Computed values

reaction Ir(cod)* + O* → Ir* + cyclo[CH(O)CH2CH2CHCHCH2CH2CH]* on Ir(211), cod: 1,5-cyclooctadiene | rev-vdW-DF2 (remark: this method missed its lab check; a much lower path may exist; only an estimate, as no saddle converged; further bonds break past the saddle) | energy barrier measured from the isolated adsorbed reactants: 3.57 eV